First-principles data

At the PBEsol level, Zr4C3O (space group Cmmm) (with the lattice vectors of Ti4C3O) shows a density of electronic states g(E) within roughly 0.2 eV on either side of the Fermi level of 0.209 states/eV per atom. At the BLYP level, TaW4Ru (space group P-3m1) shows a density of electronic states g(E) within roughly 0.2 eV on either side of the Fermi level of 0.886 states/eV per atom.